First-principles data

Task: estimate the r2SCAN+D3(BJ) result for a two-dimensional structure of TaSn2S4Se2 [Cm] (2-layer-thick film) (remark: doubtful: the cells may differ in a second way, such as a distortion that only some of them made, so their differences needn't come from the stated change).
Answer: density of states within about 0.2 eV of the Fermi energy 0.203 states/eV per atom

Q: What does DFT-PBEsol give for Ga5PAs2Sb2(0 1 0) [Cm] (film 8.2 angstroms in thickness)?
A: The ionisation energy is 4.86 eV.

Task: estimate the DFT-r2SCAN result for Ag3PTe4(1 0 0) [Pmn2_1] (film 13.0 angstroms in thickness).
Answer: surface energy γ 0.25 J/m^2

Task: estimate the DFT-r2SCAN result for a (11-20) film of BaSrPtSi (about 11 Å thick (on the ordered crystal's own axes), with La for the outermost Ba).
Answer: workfunction 2.95 eV

Task: estimate the DFT-r2SCAN result for LiCaGaN2(0 1 0) [P2_1/c] (film 6.9 angstroms in thickness).
Answer: surface energy γ 1.41 J/m^2

Q: What does DFT-HSE06 give for CaCuBi [P4/nmm] (remark: doubtful: it includes the strain energy of another functional's geometry)?
A: The heat of formation is -0.59 eV/atom.

Q: What does r2SCAN+rVV10 give for the point defect Ca_Ga (site 1 of 2) in γ-gallium monoselenide (1 out of 14)?
A: The substitutional energy is -0.92 eV.

Task: estimate the rev-vdW-DF2 result for the point defect Y_Mo in 2H-molybdenum(IV) telluride (1 out of 8).
Answer: a-axis length 3.585 Å, c 14.01 Å, average distance from the impurity site to the 6 nearest atoms 2.934 Å and ΔV/V (per-atom volumes) 2.512 %

Q: What does DFT-PBEsol give for the neutral point defect V_Sn in CdAl2SnO6 [R3] (40-site supercell)?
A: The total spin moment ms of the cell is 4 μ_B and the maximum spin magnetic moment on a single atom is 0.435 μ_B.

Q: What does DFT-HSE06 give for MgZnO2 [P4/nmm]?
A: The a-axis length is 2.999 Å, the c is 8.477 Å, the crystallographic density Dx is 5.300 g cm⁻³, the mean nearest-neighbour distance is 2.104 Å and the shortest nearest-neighbor distance is 2.098 Å.

Q: What does HSEsol give for Rh2In3 [P-3m1]?
A: The density of states within about 0.2 eV of the Fermi energy is 0.531 states/eV per atom.

Q: What does MACE-MPA-0 (machine-learned potential) give for the neutral point defect V_O in CsTiO6I [P312] (27-atom simulation cell, with respect to the elemental phases)?
A: The ΔEf is 0.99 eV.

Q: What does HISS give for La2WMoC3(0 1 0) [Cm] (film 8.5 angstroms in thickness)?
A: The density of states within about 0.2 eV of the Fermi energy is 0.316 states/eV per atom.

Q: What does vdW-DF2 give for BaCa2Br6(11-20) [P-31m] (film 7.4 angstroms in thickness)?
A: The electron affinity χ is 3.13 eV.

Task: estimate the DFT-PBEsol result for the (11-20) surface of RuCo2Ni [R3m] (6.3 Å film).
Answer: mean nearest-neighbour distance 2.370 Å, z_max − z_min of the slab's atomic positions 5.000 Å and shortest nearest-neighbor distance 2.302 Å

Task: estimate the TM result for Mg4NiCu(1 0 1) [P4/mcc] (film 6.0 angstroms in thickness).
Answer: workfunction 3.78 eV